Simulation summary

Crystal	Space group	Case	Method	Remark	Result
KInO2	P63/mmc	-1% biaxial strain in the (11-20) plane	r²SCAN	-	a 3.286 Å; length of lattice vector c 12.11 Å; density 5.409 g/cm³; average nearest-neighbor distance ⟨dNN⟩ 2.322 Å; shortest center-to-vertex distance in the K coordination polyhedron 2.681 Å; maximum first-shell bond length around potassium 2.689 Å
Mg2Sc2MoWO8	#12	under 15 GPa	HSE	not the ground state	a 10.34 Å; cell parameter along the b axis 6.183 Å; length of lattice vector c 5.606 Å; density 6.008 g/cm³; average nearest-neighbor distance ⟨dNN⟩ 1.952 Å; shortest center-to-vertex distance in the Mg coordination polyhedron 1.897 Å